Simulation summary

HSE06 run on Cs2RbKCd4P4 (C2/m), +2% biaxial strain in the (010) plane, other dimensions held finished: computed electronic band gap = 0.84 eV